Computed values

Laves phase CsBi2 in Fd-3m, #227 was studied in r²SCAN+rVV10, where its lightness (L*) equals 92, its color coordinate a* equals 0.00, its b* value equals 14 and its chroma C* equals 14.
Within r²SCAN, Ni5Pd2 in Ibam, #72 is found to have a shortest Ni–Ni distance of 2.35 Å and a nearest-neighbour Ni–Pd distance of 2.53 Å.
Within r²SCAN, Mn3CrSe6 in R3, #146 is found to have an electronic density of states at the Fermi level N(E_F) of 0.29 per eV per atom.
TiTcRuSb in F-43m, #216 was studied in r²SCAN, where its calculated E_gap equals 0.00 eV.
Na3PbF7 in Cm, #8 was studied in r²SCAN with spin–orbit coupling, where its VB spin splitting equals 0.00 meV and its magnitude of the conduction-band spin splitting equals 0.00 meV.
Ca5Pd2Sb in I4/mcm, #140 was studied in r²SCAN, where its shear modulus equals 19.5 GPa, its Young's modulus equals 50.3 GPa, its lateral contraction ratio ν equals 0.29, its volumetric mass density equals 3.98 g cm⁻³, its bulk modulus (K) equals 39.2 GPa and its elastic anisotropy index Aᵁ equals 0.47.
Within r²SCAN+rVV10, C13H19ClGeN2 in P-1, #2 is found to have a nearest-neighbour H–C distance of 1.08 Å, a nearest-neighbour N–C distance of 1.34 Å, a nearest-neighbour N–Ge distance of 1.93 Å and a nearest-neighbour Ge–Cl distance of 2.40 Å.
Within r²SCAN, SrAgGa in P63/mmc, #194 is found to have a bare plasma frequency ω_pl of 5.38 eV, a Fermi velocity v_F (rms) of 6.44 ×10⁵ m/s, a λ × ρ_0 of 11.7 ×10⁻¹⁶ Ω m², a smallest principal plasma frequency of 5.01 eV, a largest intraband plasma frequency of 5.55 eV and a ρλ product along the best axis of 11.3 ×10⁻¹⁶ Ω m².
Within r²SCAN+rVV10, Sr3La3MgTe8 in R-3m, #166 is found to have a B_0 of 41 GPa.
Within r²SCAN, Sr2Cu(SeO3)3 in P-1, #2 is found to have a bulk-to-shear modulus ratio of 1.90, a longitudinal wave speed c_L of 4.23 km/s, a transverse sound velocity of 2.35 km/s, a mean acoustic wave velocity of 2.62 km/s, a T_Debye of 317 K and a theoretical minimum κ_L of 0.82 W/m-K.
Within r²SCAN, Mg5RhPd6 in Immm, #71 is found to have a ⟨V_Bader⟩(Mg) of 5.4 Å^3, a ⟨V_Bader⟩(Rh) of 19.1 Å^3 and a ⟨V_Bader⟩(Pd) of 23.1 Å^3.
Within r²SCAN, La4Sn2O in P21/m, #11 is found to have a formation enthalpy of -1.48 eV atom⁻¹.
Within r²SCAN, FrOH·H2O in Cmc21 is found to have an energy above hull (E_hull) of 9 meV per atom, a volumetric mass density of 5.13 g cm⁻³ and a formation enthalpy with spin-orbit coupling of -1.260 eV atom⁻¹.
Zr2AuZn2 in P4/mbm, #127 was studied in r²SCAN, where its lightness (L*) equals 78, its color coordinate a* equals 0.00, its b* value equals 3 and its chroma C* equals 3.
Within r²SCAN, Ta3Nb13 in Amm2 is found to have a shortest Nb–Nb distance of 2.85 Å and a nearest-neighbour Ta–Nb distance of 2.86 Å.
Sc2AlGe2 in C2/m, #12 was studied in r²SCAN, where its C_abs/V of a small sphere in water (400–700 nm) equals 12 μm²/μm³ and its C_abs/V of a small sphere in water (700–1350 nm) equals 4.7 μm²/μm³.
Within r²SCAN shifted to the HSE06 gap, Ag2HgTcF8 in P2/m, #10 is found to have a refractive index extrapolated to infinite wavelength of 1.70, an ε_∞ of 2.90, a n at 589 nm of 1.74, a double refraction at long wavelengths of 0.115, a birefringence at 589 nm of 0.140 and an Abbe number (ν_d) of 21.
Sc4Co4Ga in C2/m, #12 was studied in r²SCAN, where its shortest Co–Co distance equals 2.17 Å, its nearest-neighbour Co–Ga distance equals 2.45 Å and its nearest-neighbour Sc–Co distance equals 2.63 Å.
KCaHoBr6 in P-31c, #163 was studied in r²SCAN+rVV10 (remark: 4f levels left out), where its calculated E_gap equals 5.04 eV.
Within r²SCAN, Y3Mg3Ag2Au in P-62m, #189 is found to have a lightness (L*) of 84, a color coordinate a* of -3, a b* value of 9 and a chroma C* of 9.
Li2CuH3 in C2/c, #15 was studied in r²SCAN, where its formation enthalpy equals -0.30 eV atom⁻¹.
CaEuP2O7 in P-1 was studied in r²SCAN, where its n(Eu 5d) per atom summed over filled states equals 0.7, its Eu 5d-band center vs. VBM (occupied states) equals -7.72 eV, its n(Eu 4f) per atom summed over filled states equals 7.0, its Eu 4f-band center vs. VBM (occupied states) equals -0.06 eV, its n(P 3p) per atom summed over filled states equals 1.0 and its P 3p-band center vs. VBM (occupied states) equals -9.45 eV.
Ba2Zn4GaAl3 in P-4m2, #115 was studied in r²SCAN, where its width of the energy range where the principal components of Re ε differ in sign equals 0.00 eV and its average interband ε₂ between 800 and 2500 nm equals 23.
Within r²SCAN, AgPt2Se3 in P-3m1 is found to have a nearest-neighbour Pt–Se distance of 2.45 Å and a nearest-neighbour Ag–Pt distance of 2.82 Å.
AgHg2GaSe4 in I-42m was studied in HSE06 with spin–orbit coupling, where its N_V (300 K) equals 2e+19 cm⁻³.
Within r²SCAN+rVV10, DyBi in Fm-3m is found to have a formation enthalpy of -1.13 eV atom⁻¹. Experimentally, DyBi (Fm-3m) has a formation enthalpy of -45 kcal/mol (NaCl type).
Cs4TlBr6 in R-3, #148 was studied in r²SCAN+rVV10, where its mean Bader charge on cesium atoms equals 0.84 e, its mean Bader charge on thallium atoms equals 0.88 e and its mean Bader charge on bromine atoms equals -0.71 e.
Within r²SCAN, Nb4C3 in R3m, #160 is found to have an electronic density of states at the Fermi level N(E_F) of 0.36 per eV per atom.
Within r²SCAN+rVV10, TlIBr3 in P-1, #2 is found to have a nearest-neighbour I–Br distance of 2.66 Å and a nearest-neighbour Tl–Br distance of 3.26 Å.
Within r²SCAN+U, RbK2GdCr2O8 in C2, #5 (remark: Some of its fitted couplings may be false, so none of these values can be relied on) is found to have a mean Gd spin moment together with the spin it induces in its surroundings of 7 Bohr magnetons and a mean Cr spin moment together with the spin it induces in its surroundings of 1 Bohr magnetons.
Within r²SCAN, CaH2P4O12 in P21/c, #14 is found to have a shear modulus of 23.8 GPa, a Young's modulus of 58.7 GPa, a lateral contraction ratio ν of 0.23, a volumetric mass density of 2.43 g cm⁻³, a bulk modulus (K) of 33.0 GPa and an elastic anisotropy index Aᵁ of 0.94.
Within r²SCAN, K3Cu2ZnF9 in P-3m1, #164 is found to have a net magnetization of 0.13 μB per atom.